When the reaction S-S + HBr → S-Br + H-S of one molecule with one S-S bond in amorphous GeS2 (at one 2.06 Å bond picked as typical, with the attacked S bonded to 1 S and 1 Ge, and the leaving S to 1 S and 1 Ge at an angle of 94° to the bond) is calculated with PBE0-D3(BJ) on r²SCAN+rVV10 geometries (remark: not checked against measurements; a learned potential made the glass), the ΔE(free molecule + empty glass → pre-reaction complex) is -0.44 eV.